First-principles data

1. m-HfO$_2$ ($\bar{1}$11) slab in vacuum (P21/c, 6 cation layers), bare, doped with 1 Zr for Hf per 44 Å² cell, dopants in the middle layers: r²SCAN on r²SCAN+rVV10 geometries (remark: not checked against measurements) solution energy (taking up monoclinic ZrO2 and giving off monoclinic HfO2) 0.008 eV per Zr, magnitude of the change on doping in the vacuum-level step 0.03 eV